Crystal & Symmetry & Theory & Remark & Result \\
\hline
cubic TiTc$_2$Si(210) slab & Fm-3m & DFT-r2SCAN & - & surface energy 2.4 J/m² \\
Sc5Os2O12 & C2/m & DFT-r2SCAN & - & largest atomic moment 0.69 μB; magnetisation 0.00 T; lead of parallel spins over the best other order -15 meV per magnetic atom \\
rhombohedral CaSb$_2$Te$_4$ & R-3m & r2SCAN+rVV10 & - & density 5.70 g/cm³; energy above competing phases 42 meV/atom; cohesive energy 3.13 eV/atom \\
cubic Ag$_3$Zn & Pm-3m & DFT-r2SCAN & - & formation energy 0.0 eV per atom \\
cubic LaCuO$_3$(111) slab & Im-3 & DFT-r2SCAN & may be polar & surface energy 1.4 J/m² \\
Nd7B8C8TeSeS3 & Aea2 & r2SCAN+rVV10 & - & density 5.89 g/cm³; energy above competing phases 28 meV/atom; states at Fermi level 0.10 per eV per atom \\
orthorhombic ZnAl$_3$SnAs$_5$ & C222 & DFT-r2SCAN & - & shear modulus 40 GPa; Young's modulus 100 GPa \\
Sc5Si4 & Pnma & DFT-r2SCAN & the magnetic order is undecided & largest atomic moment 0.18 μB; magnetisation 0.09 T; size of the spin polarisation at Fermi level 27 %; lead of parallel spins over the best other order 2 meV per magnetic atom \\